First-principles data

TaSSe, sheet, same cell size and shape as MoSSe
functional: DFT (PBEsol)
remark: doubtful
vacuum work function: 5.59 eV